Computed values

[PBEsol] Y4AlP5 (I4/m): cell volume per atom = 21 A^3/atom
[DD-r2SCANH] GaO3Sn (No. 162), lattice parameters set to AlSnO3 values: calculated smallest direct gap = 4.581 eV